crystal	symmetry	theory	remark	ΔH$_{f}$ [eV per atom]
Mg2ZnAl	P63/mmc	DFT-HSE06	doubtful: it includes the strain energy of another functional's geometry	0.04
TiNbNiAl5	P2, no. 3	MS-PBEl	doubtful: it includes the strain energy of another functional's geometry	-0.34